Mg$_3$MoN$_4$ (Pmn2$_1$, #31), (010)-plane biaxial strain: +0.75%
functional: r²SCAN
remark: doubtful
CBM effective mass: 2.69 m0

BaLiBi (P63/mmc), +5.4% shear strain between [0001] and [1-100]
functional: HSE
remark: doubtful
CBM effective mass: 0.34 m0

La$_2$Si$_2$O$_7$ (C2/m, #12)
functional: PBEsol+SOC
CBM effective mass: 0.61 m0

NaAgI$_6$ (P$\bar{1}$, #2), (001)-plane biaxial strain: +0.75%
functional: GLLB-SC
CBM effective mass: 1.15 m0

Sr2NbN3 (C2/c), +2% biaxial strain in the (001) plane
functional: r²SCAN
remark: doubtful
CBM effective mass: 2.79 m0

SnSiO4 (P312), +3% biaxial strain in the (0001) plane
functional: SCAN+rVV10
CBM effective mass: 0.63 m0

Cs6OSe2 (P-3m1), at 1 GPa
functional: LDA
CBM effective mass: 0.30 m0

CaB$_2$O$_3$F$_2$ (P31m, #157)
functional: r²SCAN
remark: doubtful
CBM effective mass: 2.77 m0

Cu$_6$SnMoS$_8$ (F$\bar{4}$3m, #216), 4 GPa
functional: HSE
CBM effective mass: 2.09 m0

C$_{20}$H$_{28}$Se$_4$ (P$\bar{1}$, #2), cell parameters taken from C$_{20}$H$_{28}$S$_4$
functional: HSE06+D3
CBM effective mass: 1.26 m0

LiLuO$_2$ (I4$_1$/amd, #141)
functional: r²SCAN
CBM effective mass: 0.44 m0

Al$_6$As$_5$Sb (Pm, #6)
functional: LDA
remark: doubtful
CBM effective mass: 0.24 m0